DFT results

Co₃Pt₂ (No. 12), lattice fixed to that of Co₃Ni₂ by PBEsol => avg. NN distance r_NN 2.374 Å, average distance from the Pt site to its 12 nearest neighbors 2.458 Å
Zn₂SSe (No. 115), (001) biaxial strain, ε = +2.25% by r2SCAN => V/N 21.4 Å³/atom